Computed values

Crystal & Space group & Case & Method & Result \\
\hline
ZrTiTe4 & P2/m & -3% uniaxial strain along [001] & r²SCAN+rVV10 & energy relative to the unstrained structure 6.689 meV atom⁻¹; σ$_{uniaxial}$ (tensile > 0) -2.446 GPa \\
MgHf3O4 & Pm-3m & - & PBEsol & K$_{0}$ 189 GPa \\